Calculated properties

When diffusion of the Si self-interstitial along the coincidence interface of tetragonal MoSi2(110) with Ti(0001) (4:9 surface unit cells, twist angle 0.1°, in-plane strain in Ti of 2.8% and 2.5%) is calculated with RPBE (remark: the same calculation in r2SCAN missed its lab check; an idealized interface; metastable, as the host can rebuild around the defect; the defect probably lies lower away from the interface), the segregation energy referenced to the identical defect in bulk MoSi2 (negative values favor segregation) is -4.09 eV.
We ran DFT-PBEsol on diffusion of the interstitial N along the coincidence interface of tetragonal MoSi2(110) with Si-terminated 3C-SiC(111) (4:9 supercell match, relative rotation 0.1°, with the strain (-2% and -2.3%) applied to SiC) (remark: the same calculation in r2SCAN missed its lab check; an idealized interface) and found that its segregation energy referenced to the identical defect in bulk MoSi2 (negative values favor segregation) is -4.17 eV.